Calculations on a Pd$_{Mg}$ center in magnesium metasilicate ilmenite (1 of 8 replaced) with DFT (PBEsol) yield a total magnetic moment per cell of 2 μB and a highest spin magnetic moment among all atomic sites of 1.225 μB.